formula; space group; method; result
La4FeO8; Cmmm; r2SCAN+U shifted to the HSE06 gap; "RI (long-wavelength limit) 2.21; high-frequency dielectric constant ε_∞ 4.88; optical constant n at 589 nm 2.29; static electronic birefringence 0.031; Δn(589 nm) 0.048; reciprocal dispersive power 18"
CeNi2Si2; I4/mmm; r²SCAN; "number of electrons in occupied 5d states per Ce atom 2.6; DOS-weighted average of E − E_F over occupied Ce 5d states -2.84 eV; number of electrons in occupied 4f states per Ce atom 1.0; DOS-weighted average of E − E_F over occupied Ce 4f states -0.70 eV; number of electrons in occupied 3d states per Ni atom 8.9; DOS-weighted average of E − E_F over occupied Ni 3d states -2.22 eV"
C20H18Br2O4; P-1; r2SCAN+rVV10; "DOS effective mass m_d* of the conduction band 1.7 m0; effective density of states in the conduction band at room temperature 5.6e+19 per cm³; ΔE to next CB 0.69 eV; m_h* 3.6 m0; m*_DOS,h 3.8 m0; valence-band effective DOS at room temperature 1.8e+20 per cm³"
Sr2GaSbO6; P2_1/c; r2SCAN with spin–orbit coupling; "magnitude of the valence-band spin splitting 0.00 meV; linear-in-k valence-band spin-splitting parameter 0.00 eV Å; CB spin splitting 0.00 meV; k-linear conduction-band spin-splitting coefficient 0.00 eV Å"
NaCa2PbCl8; P2/m; HSE06; "largest magnitude of the magnetisation integrated over one Pb-centred atomic sphere 0.19 μB; largest magnitude of the magnetisation integrated over one Cl-centred atomic sphere 0.12 μB"
ZrTi3Sb4; R3; r²SCAN; "wavelength at the reflectance minimum 500 nm; reflectivity at the bottom of the spectral dip 44 %"
Mn2Co2GaGe; Pmc2_1; r²SCAN; "resistivity–mean free path product along the worst axis 18.5 ×10⁻¹⁶ Ω m²; transport spin polarization 56 %"
Ba2MgPt3Sb4; P-4m2; r2SCAN+rVV10; "real part ε_1 of the complex permittivity for 633 nm light 3.1; imaginary part of the dielectric function at 633 nm 8.9"
CsPaTeO6; Imma; r²SCAN; "electron effective mass along [100] 1.6 m0; effective electron mass in the b direction 2.1 m0; conduction-band effective mass along c 2.4 m0"
Ra2NH; P-3m1; r2SCAN+rVV10; "electric field gradient V_zz at H 0.02 ×10²¹ V/m²; H quadrupolar asymmetry parameter η_Q 0.00; magnitude of C_Q(H) 0.0014 MHz; highest H NQR frequency 0.001 MHz"
Ni7GeSi2; I4/mmm; r²SCAN; density of states at the Fermi level 0.42 per eV per atom
Na6NiCl8; Fm-3m; r2SCAN+U; "electric field gradient V_zz at Na 0.37 ×10²¹ V/m²; Na quadrupolar asymmetry parameter η_Q 0.60; magnitude of C_Q(Na) 0.933 MHz; highest Na NQR frequency 0.494 MHz; electric field gradient V_zz at Ni 0.00 ×10²¹ V/m²"
Y2PdGe; Amm2; r²SCAN; "absorption cross section per particle volume (C_abs/V) for a small sphere immersed in water, 400 to 700 nm 20 μm²/μm³; absorption cross section per particle volume (C_abs/V) for a small sphere immersed in water, 700 to 1350 nm 6.1 μm²/μm³"
Pt5Cu2Au; Pbam; r²SCAN; V/N 14.7 Å³/atom
Co2PdTa4S12; C2/m; r2SCAN+rVV10; "avg. Bader charge (Co) 0.43 e; avg. Bader charge (Pd) 0.28 e; avg. Bader charge (Ta) 2.01 e; avg. Bader charge (S) -0.77 e"
RbTlTcCl6; P-31c; r2SCAN+rVV10; formation energy -1.39 eV atom⁻¹